First-principles data

With LDA, we obtain for Ca₂Pd₂Cd in Immm, orthorhombic a DOS near EF (about ±0.2 eV) of 0.405 states/eV per atom.
Calculations on Hf₂TiCN₂ in P3̄m1, trigonal (constrained to the Hf₂ZrCN₂ lattice) with PBEsol yield a DOS near EF (about ±0.2 eV) of 0.364 states/eV per atom, a direction-averaged ωp of 5.614 eV, a ħω_p,ab of 5.766 eV, a Drude plasma energy ħω_p along the c axis of 5.295 eV, a ⟨ρλ⟩ (orientational average) of 9.925 10⁻¹⁶ Ω m² and a bulk resistivity × MFP, basal plane of 9.109 10⁻¹⁶ Ω m².
With r2SCAN, we obtain for HfTaNb₂N₄ in P6̄m2, hexagonal a DOS near EF (about ±0.2 eV) of 0.189 states/eV per atom, a GH of 200.6 GPa, a Young's modulus (Voigt–Reuss–Hill average) of 498.5 GPa, an elastic constant C11 of 610.1 GPa, an elastic constant C12 of 202.8 GPa and an elastic constant C13 of 155.1 GPa.
Calculations on LuCdGe in P6₃mc, hexagonal with WC yield a DOS near EF (about ±0.2 eV) of 0.329 states/eV per atom.
With PBEsol, we obtain for InPd in P6̄m2, hexagonal (constrained to the LiPd lattice) a DOS near EF (about ±0.2 eV) of 0.238 states/eV per atom, a ⟨vF⟩ of 10.27 10⁵ m/s, a direction-averaged ωp of 7.470 eV, a ħω_p,ab of 6.374 eV, a Drude plasma energy ħω_p along the c axis of 9.281 eV and a ⟨ρλ⟩ (orientational average) of 10.36 10⁻¹⁶ Ω m².
Calculations on GaAlAs₂ in R3̄m, rhombohedral with revPBE yield a DOS near EF (about ±0.2 eV) of 0.509 states/eV per atom and a ⟨vF⟩ of 7.259 10⁵ m/s.
With PW91, we obtain for CaPt₅ in P6/mmm, hexagonal a DOS near EF (about ±0.2 eV) of 0.637 states/eV per atom.
With PBE, we obtain for Mo2AlN in P63/mmc (on the lattice of Ti2AlN) a DOS near EF (about ±0.2 eV) of 0.840 states/eV per atom.